DFT results

Calculations on a two-dimensional crystal of AuInTe<sub>2</sub> in Pccm (1 layer) with HSE06+D3 yield an electron affinity of 3.6 eV.
With PBEsol, we obtain for neutral Sn<sub>Si</sub> in ordered Si<sub>0.5</sub>Sn<sub>0.5</sub> in Fmmm (48-atom cell, Si-rich) a defect formation energy of -0.6 eV.